ZrSnTeS3, sheet; MS-B86bl (remark: doubtful: it includes the strain energy of another functional's geometry); enthalpy of mixing from the two-dimensional end members ZrSnTe$_{4}$ and ZrSnS$_{4}$ of the same structure type 8.439 meV atom⁻¹